With HSE06, we obtain for WMoTe2Se2 (P3m1) a calculated energy gap of 0.63 eV.
Calculations on rhombohedral yttrium indium chromium sulfide YIn2CrS6 (No. 146) with HSE06 yield a calculated energy gap of 2.62 eV.